DFT results

Calculations on Cs2SiP2 [Ibam] with PET-OMAD-S+D3(BJ) (machine-learned potential) yield an E_f of -0.6 eV per atom.
Calculations on ordered GeS0.25Se0.5Te0.25 [P2/m] with PBEsol yield an E_f of -0.2 eV per atom.
Calculations on Al4B2As3Sb3 [P3m1] with PET-OMat-S (machine-learned potential) yield an E_f of 0.2 eV per atom.
With HSE06, we obtain for SrLaZn2Ga2 [P-3m1] (remark: doubtful: it includes the strain energy of another functional's geometry) an E_f of -0.5 eV per atom.